{"compound": "OH-terminated amorphous SiO2 (4.1 OH nm⁻²)", "system": "band of the O-H stretch of weakly hydrogen-bonded OH bonded to Si (one mode per cell) at the reacting site before the step O-H* + O-MoCl4* → (O)2MoCl3* + HCl (earlier: MoCl5 binds at O-H and loses Cl as HCl), 1.5 nm² cell", "method": "rev-vdW-DF2", "remark": "such values missed their lab check in r2SCAN+rVV10; one small patch, and a learned potential made the glass", "harmonic wavenumber [cm-1]": 3618}
{"compound": "β-silicon carbide", "system": "Mn replacing Si (MnSi), 3C polytype, charge 0, spin 3/2, about Cs symmetry, nucleus: Mn with 4 C at 1.97 to 1.99 Å, part of the defect and with the most spin", "method": "PBEsol on HSE06 geometries", "remark": "not checked against measurements", "quadrupole coupling eQVzz/h of ⁵⁵Mn [MHz]": -54.7}
{"compound": "VSi2", "space_group": "P6222", "system": "C40 structure, in shear on (0001) along [-12-10], other stresses relaxed", "method": "DFT (r2SCAN)", "remark": "not checked against measurements", "engineering shear strain at the peak stress [%]": 20.1}
{"compound": "Co(0001) (clean surface)", "system": "C atom (bonded to 3 H and C; 3.8 Å above the adsorbate-free surface's top heavy atom) of intact adsorbed AlEt3, coverage 1.19 per nm²", "method": "RPBE ΔSCF on r²SCAN+rVV10 geometries", "remark": "its lab check passed, but had no case like this; partly dissociated, with a bond stretched by over 18%; at best metastable, as a reacted form is lower; the hole is probably overscreened in this small cell", "core-level C 1s binding energy (from the Fermi level, calibrated to one measured line) [eV]": 284.48}
{"compound": "TiI4* on Al-terminated Al3Ti(110) precovered by C2H5* at 5.7 nm⁻²", "system": "1.4 nm² cell", "method": "r²SCAN+rVV10//rev-vdW-DF2", "remark": "the same calculation in rev-vdW-DF2 missed its lab check on clean surfaces; may include the slab's own magnetism; it binds differently on the clean surface", "change in adsorption energy from the clean surface (positive if weaker) [eV]": 2.17}
{"compound": "rutile TiO2", "space_group": "P42/mnm", "system": "Tc on Ti's site, charge 0, spin 3/2, about D2h symmetry, nucleus: O with 2 Ti at 1.95 Å and 1 Tc at 2.00 Å, 2.0 Å from the atom with the most spin, mean of 2 alike", "method": "PBEsol on HSE06 geometries", "isotropic ¹⁷O hyperfine coupling a [MHz]": 2.07, "axial ¹⁷O hyperfine coupling b (A∥ = a + 2b) [MHz]": 1.41, "quadrupole coupling eQVzz/h of ¹⁷O [MHz]": -2.47, "net spin on the atom (in its Voronoi cell) [electrons]": 0.071}
{"compound": "CH3OH adsorbed on Ir(111) precovered with 2.9 CH2CHCH2 per nm²", "system": "1.03 nm² cell", "method": "optB88-vdW//rev-vdW-DF2", "remark": "the same calculation in rev-vdW-DF2 missed its lab check on clean surfaces; it binds differently on the clean surface", "change in adsorption energy from the clean surface (positive if weaker) [eV]": 0.16}
{"compound": "Ru(0001) (clean)", "system": "band of the skeletal bend at C bonded to two C and O (mixed with the rock of CH3 bonded to C; the 2nd highest in wavenumber of 4 such; 2 modes per cell) at the reacting site after the step Cu(acac)2 → Cu(acac)* + acac*, 1.0 nm² cell", "method": "r²SCAN+rVV10", "remark": "not checked against measurements; the product may have lower forms", "infrared intensity (per cell, field normal to the surface) [km/mol]": 3.3}
{"compound": "w-aluminum nitride", "system": "Zn–vacancy defect pair (ZnAl–VN), charge +1, spin 1/2, about Cs symmetry", "method": "hybrid DFT (HSE06)", "net spin on all the Al atoms [electrons]": 0.59, "net spin on all the N atoms [electrons]": 0.28, "net spin on all the Zn atoms [electrons]": 0.12}
{"compound": "unpassivated (0001) face of hexagonal La2O3", "system": "ordered monolayer of the thiol C4H10S (R-SH → RS* + H*, R = butyl, H* on a surface anion), 3.74 molecules per nm², 2 per cell", "method": "r²SCAN+rVV10 on rev-vdW-DF2 geometries", "remark": "this kind of calculation missed its lab check; such changes were mostly too negative; includes a rearrangement of the surface", "change in work function on coating (the step in the vacuum level, with no band bending) [eV]": -0.40}
{"compound": "amorphous In-Ga-O with In:Ga = 1:5", "system": "Ga atom (bonded to 4 O and 1 H; to 4 O without the defect; 1.77 Å from the defect) at an O vacancy with two H 4.2 and 7.2 Å away (charge +2; as one H on metal and a hydroxyl; the missing O was bonded to 3 Ga; the metals nearest to the vacant site are Ga at 1.9 Å, Ga at 2.2 Å, Ga at 2.3 Å, Ga at 3.0 Å and Ga at 3.0 Å)", "method": "HSE06 on r²SCAN geometries", "remark": "such values missed their lab check; a learned potential made the glass", "quadrupole coupling C_Q of ⁷¹Ga [MHz]": -9.2}
{"compound": "cubic zinc telluride (ZnTe)", "space_group": "F-43m, #216", "system": "Pt interstitial defect (Pt_{i})", "method": "G₀W₀@r²SCAN + r²SCAN+rVV10 relaxation energies", "remark": "a lower state may be missing; spin-orbit coupling matters here, and is left out; less sure for a partly filled d or f shell; not converged with the cell's size; not checked against measurements", "transition level above valence band (+1/0) [eV]": 0.30}
{"compound": "zinc-blende CdTe", "space_group": "F-43m", "system": "B on Cd's site, with the pure elements as reservoirs", "method": "rev-vdW-DF2 with HSE06 band edges", "remark": "not checked against measurements", "formation energy with Fermi level in mid gap [eV]": 2.52, "most stable charge with Fermi level in mid gap [e]": 1}
{"compound": "Ge(111), with one H on each top Ge atom, after replacing 7.2 H per nm² by Br", "system": "1.25 nm² cell", "method": "r²SCAN+rVV10", "remark": "this method missed its lab check on level shifts", "highest occupied level of the slab's upper half (relative to vacuum) [eV]": -5.69, "lowest unoccupied level of the slab's upper half (relative to vacuum) [eV]": -5.02}
{"compound": "amorphous In-Zn-O with In:Zn = 5:1", "system": "H atom (of a hydroxyl; nearest O at 0.996 and 1.64 Å; its O has In at 2.28 Å (which has 6 O), In at 2.29 Å (6 O), In at 2.45 Å (6 O)) at interstitial H (charge -1; as a hydroxyl; nearest metals In at 2.6 Å, In at 2.8 Å, In at 2.8 Å, In at 2.8 Å and In at 2.8 Å)", "method": "DFT (r2SCAN)", "remark": "such values missed their lab check, which had only other elements; a learned potential made the glass; it may ionize in a larger cell; metals trap two of the electrons, and in HSE06 such forms are almost never as stable as charge +1; includes a lasting rearrangement of the glass", "quadrupole coupling C_Q of ²H [MHz]": 0.202, "field-gradient asymmetry η": 0.02}
{"compound": "interstitial-type N defect near the boundary of a SiO2 layer on Si3N4", "system": "3.1 Å into the amorphous Si3N4 from interface 1, bonded to 1 N + 2 Si at charge +1, bonded to 3 Si at charge -3", "method": "HISS", "remark": "one site in one model; a metastable level in HSE06; the same calculation in HSE06 missed its lab check", "transition level above valence band of amorphous Si3N4 (-1/-2) [eV]": 4.02, "transition level above valence band of amorphous Si3N4 (-2/-3) [eV]": 3.78}
{"compound": "Sc in place of one Si atom in the top plane of the Si-terminated MnP-type RhSi(011) surface", "system": "axes b < a < c", "method": "r²SCAN+rVV10 on rescaled rev-vdW-DF2 geometries", "remark": "the same calculation in rev-vdW-DF2 missed its lab check on pure metals", "substitution energy (Sc taken from solid Sc, Si returned to solid Si) [eV]": -0.42, "segregation energy (from the like site 4.2 Å deep, negative if this site is favored) [eV]": -1.50}
{"compound": "homogeneous gas-phase protolytic reaction between Ta(NH2)3I2 and NH3 producing Ta(NH2)4I and HI", "method": "transition-state theory with Eckart tunneling on r²SCAN-D4//ωB97X-D3(BJ)", "remark": "the same calculation in ωB97M-V missed its lab check on rates", "log10 of the rate constant in cm³ molecule⁻¹ s⁻¹ (100 °C, high-pressure limit)": -16.9, "log10 of the rate constant in cm³ molecule⁻¹ s⁻¹ (200 °C, high-pressure limit)": -15.9, "log10 of the rate constant in cm³ molecule⁻¹ s⁻¹ (300 °C, high-pressure limit)": -15.4, "log10 of the rate constant in cm³ molecule⁻¹ s⁻¹ (400 °C, high-pressure limit)": -15.1}
{"compound": "H interstitial in amorphous In-Ga-Zn-O (In:Ga:Zn = 1:1:4)", "system": "156-atom sample no. 2", "method": "HSE06 (relaxed in HSE06) + transition-state theory with r²SCAN prefactors", "remark": "a learned potential made the glass; the activation energy is too high, to judge by measurements", "log10 of the defect's diffusivity in cm²/s (charge +1, at 100 °C)": -18.0, "log10 of the defect's diffusivity in cm²/s (charge +1, at 200 °C)": -14.4, "log10 of the defect's diffusivity in cm²/s (charge +1, at 300 °C)": -12.0, "log10 of the defect's diffusivity in cm²/s (charge +1, at 400 °C)": -10.4}
{"compound": "gaseous Ti(OMe)4(AsH3)", "system": "name: (arsine)tetramethoxotitanium", "method": "ωB97X-D3(BJ)", "zero-point energy [eV]": 5.211}
{"compound": "Cu(Me-amd) adsorbed on Al-terminated θ-CuAl2(001) precovered with 2.2 Me-amd per nm²", "system": "1.83 nm² cell, Me-amd: N,N'-dimethylacetamidinate", "method": "rev-vdW-DF2", "remark": "this method missed its lab check on clean surfaces; the surface itself rearranges; it may split as it lands; the layer has a lower arrangement that the search missed", "adsorption energy (negative if bound) [eV]": -4.21}
{"compound": "ferroelectric orthorhombic hafnium dioxide", "system": "Sr–Sr defect pair (SrHf–SrHf), charge -1, spin 1/2, about C1 symmetry, nucleus: O with 1 O at 1.46 Å, 2 Hf at 2.08 to 2.56 Å and 2 Sr at 2.38 to 2.51 Å, part of the defect, 3.41 Å from the atom with the most spin", "method": "PBEsol on HSE06 geometries", "remark": "the electron may be partly the host's own", "isotropic ¹⁷O hyperfine coupling a [MHz]": 0.08, "axial ¹⁷O hyperfine coupling b (A∥ = a + 2b) [MHz]": -0.09, "quadrupole coupling eQVzz/h of ¹⁷O [MHz]": -18.3, "net spin on the atom (in its Voronoi cell) [electrons]": 0.001}
{"compound": "additional S atom in a-WN", "system": "mean over cells, without zero-point energy", "method": "PBEsol on rescaled r²SCAN geometries", "remark": "not checked against measurements; an unconverged hop may be higher; for H in metallic glasses such barriers are mostly above the measured ones; a learned potential made the glass", "activation energy of permeation (per atom, from triplet S2 gas) [eV]": 3.26}
{"compound": "one Ca atom on a free-standing 1H-TaS2 sheet with an O impurity on one S site of the upper surface", "system": "where it lands from below", "method": "rev-vdW-DF2", "remark": "the same calculation in r2SCAN+rVV10 missed its lab check", "height above the sheet's mid-plane [Å]": -3.19}
{"compound": "Co(CO)3(NO) adsorbed on Si-terminated CoSi2(111) precovered with 5.4 I per nm²", "system": "1.12 nm² cell", "method": "rev-vdW-DF2", "longest Co-C bond length within the adsorbate [Å]": 1.80, "C-O bond length within the adsorbate [Å]": 1.15, "Co-N bond length within the adsorbate [Å]": 1.65, "N-O bond length within the adsorbate [Å]": 1.16}
{"compound": "interstitial H near the SiO2/4H-SiC interfaces on both polar faces (model 3)", "system": "0.1 Å into the amorphous SiO2 from interface 2, the C face, (000-1), of 4H-SiC against SiO2, bonded to 1 C at charge +1, bonded to 1 Si at charge -1", "method": "HISS", "remark": "one site in one model; a metastable level in HSE06; its depth differs with its charge; the same calculation in HSE06 missed its lab check", "transition level above valence band of 4H-SiC (0/-1) [eV]": 2.02}
{"compound": "In_ads on free-standing monolayer penta-PdSe2", "method": "hybrid DFT (HSE06)", "most stable charge with Fermi level in mid gap [e]": 1, "highest stable charge [e]": 1, "lowest stable charge [e]": -1}
{"compound": "monoclinic zirconium oxide", "space_group": "P2_1/c, #14", "system": "Mg–Ta defect pair (MgZr–TaZr), charge 0, spin 1/2, about C1 symmetry, nucleus: Mg with 6 O at 2.08 to 2.24 Å, part of the defect, 2.18 Å from the atom with the most spin", "method": "DD-PBE0 on HSE06 geometries", "remark": "this charge is never the stable one; the sign means little, as η is near 1", "quadrupole coupling eQVzz/h of ²⁵Mg [MHz]": -4.64}
{"compound": "amorphous indium gallium zinc oxide with an atomic ratio of In:Ga:Zn = 10:1:1", "system": "O atom (neighbours Ga at 1.90 Å (which has 4 O), Zn at 2.03 Å (5 O), In at 2.20 Å (3 O), In at 2.29 Å (5 O); 4.51 Å from the defect) at an O vacancy holding one H (charge 0; as H on metal; the missing O was bonded to 3 In and 1 Ga; nearest metals Ga at 1.8 Å, In at 2.3 Å, In at 2.5 Å, In at 2.8 Å and In at 3.5 Å)", "method": "HSE06 on r²SCAN geometries", "remark": "a learned potential made the glass; it may ionize in a larger cell; this form is never the stable one in HSE06", "net s spin on the atom (in its PAW sphere) [electrons]": 0.006, "net p spin on the atom (in its PAW sphere) [electrons]": 0.053}
{"compound": "amorphous HfAl2O5", "system": "one Ne atom, at one cell's lowest site, centred 2.43 Å from the nearest atom of the undisturbed glass, closest contact Ne to O 2.54 Å", "method": "r²SCAN on r²SCAN+rVV10 geometries", "remark": "not checked against measurements; a learned potential made the glass", "solution energy (from the free gas, negative if bound) [eV]": 0.33}
{"compound": "amorphous SiO2 layer between (110)-oriented molybdenum electrodes with an additional 1.8 oxygen atoms per square nanometre", "system": "O atom (bonded to 1 Si at 1.57 Å and 1 Mg at 1.84 Å with an angle of 123°; bonded to the added Mg; 4.6 Å into the amorphous SiO2 from the electrode's outer plane) at Mg on Si's site (3.2 Å into the amorphous SiO2 from the electrode's outer plane) in a stack", "method": "PBEsol ΔSCF on r²SCAN geometries", "remark": "atoms' shifts narrowly missed their lab check; one small model of the interface; the stack has a lower, rebuilt form; includes a wider rearrangement of the stack; the shift's zero is unsure by a few tenths of an eV", "core-level O 1s binding-energy shift (relative to the mean line 3 to 5.5 Å from the metal in the amorphous SiO2 without the defect) [eV]": -1.71, "initial-state part of the O 1s shift (relative to the mean line 3 to 5.5 Å from the metal in the amorphous SiO2 without the defect) [eV]": -1.80, "final-state (screening) part of the O 1s shift (relative to the mean line 3 to 5.5 Å from the metal in the amorphous SiO2 without the defect) [eV]": 0.09}
{"compound": "aqueous oxidation of the Si-Sb bond of SiH2(OH)-SbH2 (a cluster model of antimony-doped silicon) by peracetic acid with HF", "system": "3 further explicit waters, etchant at 1 mol/L, its parts already together, an alternative to the lowest path found, multistep oxidation", "method": "r²SCAN-D4/SMD//B3LYP-D4", "remark": "this method missed its lab check; rough, as a constrained structure stands in for a saddle", "Gibbs energy barrier at 25 °C (largest rise from the reactants or any minimum reached first) [kJ/mol]": 38.3}